DFT results

rev-vdW-DF2 predicts that an ordered monolayer of the alcohol C10H5F17O (R-OH → RO* + H*, R = 1H,1H,2H,2H-perfluorodecyl, H* on a surface anion) on bare MgO(100) surface (3.79 molecules per square nanometre, with 2 in the computational cell) (remark: this kind of calculation missed its lab check; such changes were mostly too negative; protons moved, so the layer isn't quite the equation's product) has a vacuum level shift ΔE_vac on coating, excluding band bending of 1.22 eV. BEEF-vdW on rev-vdW-DF2 geometries gives an ordered monolayer of the phosphonic acid C8H19O3P (R-PO(OH)2 → RPO3H* + H*, R = octyl, H* on a surface anion) on bare tetragonal SrTiO3(001), SrO-ended (4.95 molecules per square nanometre, with 3 in the computational cell) (remark: this kind of calculation missed its lab check; such changes were mostly too negative) a vacuum level shift ΔE_vac on coating, excluding band bending of 1.88 eV. rev-vdW-DF2 predicts that an ordered monolayer of the phosphonic acid C18H39O3P (R-PO(OH)2 → RPO3H* + ½ H2, R = octadecyl) on adsorbate-free Al(111) surface (4.15 molecules per square nanometre, with 2 in the computational cell) (remark: this kind of calculation missed its lab check; such changes were mostly too negative; a thicker slab binds a little more weakly) has a work-function modification Δϕ due to the coating of -1.74 eV. r2SCAN+rVV10 on rev-vdW-DF2 geometries gives an ordered monolayer of the alkyne C14H26 (R-C≡CH → RCC* + ½ H2, R = dodecyl) on adsorbate-free Ta(110) surface (3.72 molecules per square nanometre, with 2 in the computational cell) (remark: this kind of calculation missed its lab check; such changes were mostly too negative) a work-function modification Δϕ due to the coating of -1.14 eV. optB88-vdW on rev-vdW-DF2 geometries predicts that an ordered monolayer of the carboxylic acid C19H38O2 (R-COOH → RCOO* + ½ H2, R = octadecyl) on adsorbate-free Re(0001) surface (5.08 molecules per square nanometre, with 1 in the computational cell) (remark: this kind of calculation missed its lab check; such changes were mostly too negative; noisy by about 0.05 eV) has a work-function modification Δϕ due to the coating of -1.79 eV. rev-vdW-DF2 predicts that an ordered monolayer of the phosphonic acid C6H2F5O3P (R-PO(OH)2 → RPO3H* + H*, R = pentafluorophenyl, H* on a surface anion) on bare m-HfO2(-111) surface (3.44 molecules per square nanometre, with 3 in the computational cell) (remark: this kind of calculation missed its lab check; such changes were mostly too negative) has a vacuum level shift ΔE_vac on coating, excluding band bending of -0.02 eV. BEEF-vdW on rev-vdW-DF2 geometries gives an ordered monolayer of the thiol C6HF5S (R-SH → RS* + ½ H2, R = pentafluorophenyl) on adsorbate-free W(110) surface (4.04 molecules per square nanometre, with 2 in the computational cell) (remark: this kind of calculation missed its lab check; such changes were mostly too negative) a work-function modification Δϕ due to the coating of 0.11 eV. rev-vdW-DF2 gives an ordered monolayer of the phosphonic acid C12H27O3P (R-PO(OH)2 → RPO3H* + ½ H2, R = dodecyl) on bare Ru(0001) (3.17 molecules per nm², 1 per cell) (remark: this kind of calculation missed its lab check; such changes were mostly too negative) a work-function modification Δϕ due to the coating of -2.08 eV. BEEF-vdW on rev-vdW-DF2 geometries gives an ordered monolayer of the carboxylic acid C5H10O2 (R-COOH → RCOO* + ½ H2, R = butyl) on adsorbate-free Pt(111) surface (4.28 molecules per square nanometre, with 2 in the computational cell) (remark: this kind of calculation missed its lab check; such changes were mostly too negative) a work-function modification Δϕ due to the coating of -1.76 eV. r2SCAN+rVV10 on rev-vdW-DF2 geometries predicts that an ordered monolayer of the carboxylic acid C12H25NO2 (R-COOH → RCOO* + ½ H2, R = 11-aminoundecyl) on bare TiN(100) surface (3.74 molecules per square nanometre, with 1 in the computational cell) (remark: this kind of calculation missed its lab check; such changes were mostly too negative) has a work-function modification Δϕ due to the coating of -0.22 eV. r2SCAN+rVV10 on rev-vdW-DF2 geometries gives an ordered monolayer of the phosphonic acid C6H2F5O3P (R-PO(OH)2 → RPO3H* + ½ H2, R = pentafluorophenyl) on bare Mo(110) (4.09 molecules per nm², 2 per cell) (remark: this kind of calculation missed its lab check; such changes were mostly too negative) a work-function modification Δϕ due to the coating of -0.93 eV. r2SCAN+rVV10 on rev-vdW-DF2 geometries gives an ordered monolayer of the phosphonic acid C6H7O3P (R-PO(OH)2 → RPO3H* + ½ H2, R = phenyl) on adsorbate-free Rh(111) surface (3.22 molecules per square nanometre, with 1 in the computational cell) (remark: this kind of calculation missed its lab check; such changes were mostly too negative) a work-function modification Δϕ due to the coating of -1.57 eV. BEEF-vdW on rev-vdW-DF2 geometries gives an ordered monolayer of the sulfonic acid C6H6O3S (R-SO3H → RSO3* + H*, R = phenyl, H* on a surface anion) on bare m-ZrO2(001) surface (3.73 molecules per square nanometre, with 1 in the computational cell) (remark: this kind of calculation missed its lab check; such changes were mostly too negative; the surface may rebuild to a lower form; includes a rearrangement of the surface) a vacuum level shift ΔE_vac on coating, excluding band bending of -1.94 eV. rev-vdW-DF2 predicts that an ordered monolayer of the alcohol C4H10O (R-OH → RO* + H*, R = butyl, H* on a surface anion) on bare AlN(10-10) surface (2.59 molecules per square nanometre, with 2 in the computational cell) (remark: this kind of calculation missed its lab check; such changes were mostly too negative) has a vacuum level shift ΔE_vac on coating, excluding band bending of -1.14 eV. rev-vdW-DF2 gives an ordered monolayer of the carboxylic acid C12H25NO2 (R-COOH → RCOO* + H*, R = 11-aminoundecyl, H* on a surface anion) on bare wurtzite ZnO(10-10) (2.98 molecules per square nanometre, with 1 in the computational cell) (remark: this kind of calculation missed its lab check; such changes were mostly too negative) a vacuum level shift ΔE_vac on coating, excluding band bending of -0.48 eV. BEEF-vdW on rev-vdW-DF2 geometries predicts that an ordered monolayer of the phosphonic acid C10H6F17O3P (R-PO(OH)2 → RPO3* + H2, R = 1H,1H,2H,2H-perfluorodecyl) on adsorbate-free Co(0001) surface (2.72 molecules per square nanometre, with 1 in the computational cell) (remark: this kind of calculation missed its lab check; such changes were mostly too negative) has a work-function modification Δϕ due to the coating of 0.91 eV.